Computed values

cubic BaFeO3 (Pm-3m), spins ferromagnetic
functional: HSE06
highest spin moment of any atom: 3.738 Bohr magnetons

rhodium cobalt oxide RhCo₃O₆ (Pc, #7)
functional: r²SCAN
highest spin moment of any atom: 2.310 Bohr magnetons

lanthanum titanium aluminum oxide LaTiAl₂O₆ (I4̄2m, #121)
functional: LDA
highest spin moment of any atom: 1.021 Bohr magnetons

barium strontium ruthenium oxide BaSrRu₂O₆ (P4/mmm, #123)
functional: r2SCAN+rVV10
remark: doubtful
highest spin moment of any atom: 1.459 Bohr magnetons